According to r2SCAN meta-GGA, L12 Ni3Si has a dissimilarity of the filled nickel d states to those of palladium of 0.29 eV.

At the r2SCAN meta-GGA level, B2HfNi (No. 62) shows a dissimilarity of the filled nickel d states to those of palladium of 0.17 eV.